## Co3As (Fm-3m)
r2SCAN results
density: 9.09 g/cm³
energy above competing phases: 171 meV/atom
cohesive energy: 4.19 eV/atom
states at Fermi level: 0.50 per eV per atom

## La3CuO2S3 (Pnma)
r2SCAN results
density: 5.81 g/cm³
energy above competing phases: -13 meV/atom
cohesive energy: 6.05 eV/atom

## In4Au11AgPd20Ti4 (P-1), (001)-oriented surface
r2SCAN results
adsorption energy of O by r2SCAN: 2.61 eV
adsorption energy of OOH by r2SCAN: 4.45 eV
adsorption energy of O less that of OOH by r2SCAN: -1.84 eV

## Cu4Al20TeS31 (P1)
r2SCAN+rVV10 results
density: 2.78 g/cm³
energy above competing phases: 45 meV/atom
cohesive energy: 4.50 eV/atom

## Nd2Te5 (Cmcm)
r2SCAN+rVV10 results
remark: 4f moments left out
magnetic moment: 0.00 μB per atom

## MnNiF8 (Imm2), start: r²SCAN
spin-polarised G0W0@r2SCAN (with PBEsol+U's spin-orbit coupling added) results
band gap by G0W0 from r2SCAN with spin-orbit coupling: 3.09 eV
splitting of the conduction edge between the spins by G0W0 from r2SCAN with spin-orbit coupling: 0.00 eV
margin from the conduction edge up to the lowest empty d level by G0W0 from r2SCAN with spin-orbit coupling: 0.00 eV

## Mn2Os3Si (Immm)
r2SCAN results
remark: the magnetic order is undecided
largest atomic moment: 3.45 μB
magnetisation: 0.00 T
size of the spin polarisation at Fermi level: 0.00 %
lead of parallel spins over the best other order: -2 meV per magnetic atom

## ZnAgZr (P63/mmc)
r2SCAN results
computed band gap: 0.00 eV